Simulation summary

alpha-Al2O3 (space group R-3c, #167), Ga_Al–C_Al pair, defect charge +3, C1 point symmetry / RPBE at r2SCAN's lattice / mean distance from C to 3 O neighbours (for the defect's C): 1.304 Å